DFT results

Calculations on the reaction [C2H3O2]* + Ru(tmm)(CO)3 → [C2H3O2]Ru(tmm)(CO)2* + CO (Ru(tmm)(CO)3 = tricarbonyl(trimethylenemethane)ruthenium) at a full inhibitor layer of acetic acid (bound by AcOH → C2H3O2* + ½ H2; 7.6 per nm²), less one molecule per cell, on bare ruthenium(0001) (1.57 nm² cell, gas at 10 Pa) with transition-state theory on rev-vdW-DF2//r2SCAN+rVV10 (remark: not checked against measurements; an unconfirmed saddle; with estimated vibrations) yield a base-10 logarithm of the unimolecular rate constant from the adsorbed state in s⁻¹ at 250 °C of -9.4.
With transition-state theory on ωB97M-V//r2SCAN+rVV10, we obtain for the reaction PCl3 → PCl2* + Cl* on amorphous Al2O3 with 7.2 OH per nm² (1.11 nm² cell, gas at 10 Pa) (remark: r2SCAN+rVV10 missed its lab check on sticking probabilities; a lower path may exist; includes a surface proton's move; one patch of a glass that a learned potential made; the slab has a lower form; with estimated vibrations) a base-10 logarithm of the unimolecular rate constant from the adsorbed state in s⁻¹ at 250 °C of 0.0.
With transition-state theory on optB88-vdW//r2SCAN+rVV10, we obtain for the reaction MoO2Cl2 → MoO2Cl* + Cl* at a full inhibitor layer of 3-hexyne (bound by hexyne + H* → C6H11*; 2.5 per nm²) on amorphous HfO2 with 6.7 OH per nm² (1.19 nm² cell, gas at 10 Pa) (remark: not checked against measurements; from a constrained structure, not a true saddle; one patch of a glass that a learned potential made; the true top may be higher; with estimated vibrations) a base-10 logarithm of the unimolecular rate constant from the adsorbed state in s⁻¹ at 400 °C of 11.5.
Calculations on the reaction O-H* + HfCp2Cl2 → O-Hf(C5H5)Cl2* + CpH (HfCp2Cl2 = dichlorobis(cyclopentadienyl)hafnium) at a full inhibitor layer of acetic acid (bound by AcOH + OH* → C2H3O2* + H2O; 3.4 per nm²) on OH-terminated amorphous SiO<sub>2</sub> (4.1 OH nm⁻²) (1.45 nm² cell, gas at 10 Pa) with transition-state theory on HSE06-D3(BJ)//r2SCAN+rVV10 (remark: not checked against measurements; a spectator ligand has slipped on or left its metal; one patch of a glass that a learned potential made; the slab has a lower form; with estimated vibrations) yield a base-10 logarithm of the unimolecular rate constant from the adsorbed state in s⁻¹ at 250 °C of -24.1.
Calculations on the reaction [C3H7O]* + Ru(EtCp)2 → EtCp* + [C3H7O]Ru(EtCp) (Ru(EtCp)2 = bis(ethylcyclopentadienyl)ruthenium) at a full inhibitor layer of isopropanol (bound by iPrOH → C3H7O* + ½ H2; 5.0 per nm²), less one molecule per cell, on clean (100) surface of TiN (1.78 nm² cell, gas at 10 Pa) with transition-state theory on optB88-vdW//r2SCAN+rVV10 (remark: not checked against measurements; from a constrained structure, not a true saddle; with estimated vibrations) yield a base-10 logarithm of the unimolecular rate constant from the adsorbed state in s⁻¹ at 250 °C of -42.6.
Calculations on the reaction Mo(NtBu)2(NMe2)2 → Mo(NtBu)2(NMe2)* + NMe2* (Mo(NtBu)2(NMe2)2 = bis(tert-butylimido)bis(dimethylamido)molybdenum) at a full inhibitor layer of ethanol (bound by EtOH → C2H5O* + ½ H2; 6.7 per nm²) on bare tungsten(110) (1.48 nm² cell, gas at 10 Pa) with transition-state theory on optB88-vdW//r2SCAN+rVV10 (remark: not checked against measurements; a higher saddle may lie on the way; an unconfirmed saddle; the inhibitors move aside, over an unknown barrier; with estimated vibrations) yield a base-10 logarithm of the unimolecular rate constant from the adsorbed state in s⁻¹ at 250 °C of -30.3.
With transition-state theory on rev-vdW-DF2//r2SCAN+rVV10, we obtain for the reaction N-H* + HfCl4 → N-HfCl3* + HCl at a full inhibitor layer of trichloro(propyl)silane (bound by Si(nPr)Cl3 + H* → SiC3H7Cl2* + HCl; 2.6 per nm²), less one molecule per cell, on a-Si<sub>3</sub>N<sub>4</sub> with 4.3 NH<sub>2</sub>/nm² and 4.3 NH/nm² (1.16 nm² cell, gas at 10 Pa) (remark: not checked against measurements; an unconfirmed saddle; its edge-sharing tetrahedra may be unusually reactive; one patch of a glass that a learned potential made; the slab has a lower form; with estimated vibrations) a base-10 logarithm of the unimolecular rate constant from the adsorbed state in s⁻¹ at 250 °C of -2.4.
Calculations on the reaction O-[C3H9Si]* + Zr(NMe2)4 → O-Zr(NMe2)3* + [C3H9Si]NMe2 (Zr(NMe2)4 = tetrakis(dimethylamido)zirconium) at a full inhibitor layer of (dimethylamino)trimethylsilane (bound by SiMe3(NMe2) + H* → SiC3H9* + C2H7N; 3.0 per nm²), less one molecule per cell, on hydroxylated monoclinic ZrO<sub>2</sub>(-111) facet bearing 4.5 bridging OH groups per square nanometer (1.33 nm² cell, gas at 10 Pa) with transition-state theory on ωB97M-V//r2SCAN+rVV10 (remark: not checked against measurements; from a constrained structure, not a true saddle; the top may be a constrained point on the way into the layer; with estimated vibrations) yield a base-10 logarithm of the unimolecular rate constant from the adsorbed state in s⁻¹ at 250 °C of -3.1.
Calculations on the reaction aniline → NHPh* + H* (by N-H scission) on hydroxylated wurtzite ZnO(0001) (5.6 bridging OH/nm²) (1.08 nm² cell, gas at 10 Pa) with transition-state theory on ωB97M-V//r2SCAN+rVV10 (remark: r2SCAN+rVV10 missed its lab check on sticking probabilities; includes a rearrangement of the surface; the polar slab has an unscreened field) yield a base-10 logarithm of the unimolecular rate constant from the adsorbed state in s⁻¹ at 250 °C of 9.1.
Calculations on the reaction RuCp2 → Ru(C5H5)* + C5H5* (RuCp2 = bis(cyclopentadienyl)ruthenium) on a-WO<sub>3</sub> with 4.1 OH/nm² (W native oxide model) (1.46 nm² cell, gas at 10 Pa) with transition-state theory on optB88-vdW//r2SCAN+rVV10 (remark: r2SCAN+rVV10 missed its lab check on sticking probabilities; an upper limit; from a constrained structure, not a true saddle; one patch of a glass that a learned potential made; with estimated vibrations) yield a base-10 logarithm of the unimolecular rate constant from the adsorbed state in s⁻¹ at 250 °C of -20.3.
Calculations on the reaction MoOF4 → MoF4* + O* at a full inhibitor layer of acetylacetone (enol) (bound by Hacac → C5H7O2* + ½ H2; 3.3 per nm²) on bare molybdenum(110) (1.54 nm² cell, gas at 10 Pa) with transition-state theory on optB88-vdW//r2SCAN+rVV10 (remark: not checked against measurements; each molecule is taken to wait as the bound ion; from a constrained structure, not a true saddle; the adsorbed precursor is ionized, so this holds only at about one per cell; with estimated vibrations) yield a base-10 logarithm of the unimolecular rate constant from the adsorbed state in s⁻¹ at 400 °C of 0.4.
Calculations on the reaction O-H* + HfCpCl3 → O-HfCl3* + CpH (HfCpCl3 = trichloro(cyclopentadienyl)hafnium) on OH-covered Cu<sub>2</sub>O(100) (5.6 bridging OH per nm²), a model for native Cu oxide (1.43 nm² cell, gas at 10 Pa) with transition-state theory on rev-vdW-DF2//r2SCAN+rVV10 (remark: this method missed its lab check on sticking probabilities; includes a rearrangement of the surface; with estimated vibrations) yield a base-10 logarithm of the unimolecular rate constant from the adsorbed state in s⁻¹ at 250 °C of 4.8.
Calculations on the reaction [C4H9S]* + Hf(NMe2)4 → NMe2* + [C4H9S]Hf(NMe2)3 (Hf(NMe2)4 = tetrakis(dimethylamido)hafnium) at a full inhibitor layer of butanethiol (bound by BuSH → C4H9S* + ½ H2; 6.1 per nm²) on bare cobalt(0001) (1.47 nm² cell, gas at 10 Pa) with transition-state theory on optB88-vdW//r2SCAN+rVV10 (remark: not checked against measurements; a surface atom is drawn up, over an unknown barrier; an inhibitor lifts off the surface, over an unknown barrier; from a constrained structure, not a true saddle; with estimated vibrations) yield a base-10 logarithm of the unimolecular rate constant from the adsorbed state in s⁻¹ at 250 °C of -32.8.
Calculations on the reaction O-H* + Si2H6 → O-SiH3* + SiH4 on amorphous Si2N2O with 1.7 NH2, 3.4 OH and 3.4 NH per nm² (1.18 nm² cell, gas at 10 Pa) with transition-state theory on rev-vdW-DF2//r2SCAN+rVV10 (remark: this method missed its lab check on sticking probabilities; its edge-sharing tetrahedra may be unusually reactive; one patch of a glass that a learned potential made; the slab has a lower form; with estimated vibrations) yield a base-10 logarithm of the unimolecular rate constant from the adsorbed state in s⁻¹ at 250 °C of -3.3.